Crystal & Method & Minimum adatom–Ta distance in the ground-state adsorption geometry [Å] & Vertical adatom height in the most favourable adsorption site, referenced to the clean surface's outermost atom [Å] & net atomic charge from Bader analysis at the most stable site [e] & Adatom local spin magnetic moment, magnitude, by Hirshfeld analysis at the energetically most favourable site [μB] \\
\hline
lone Ag adatom on 1.5% biaxially compressed Ta(110) & r2SCAN+rVV10 & 2.75 & 2.16 & -0.40 & 0.00 \\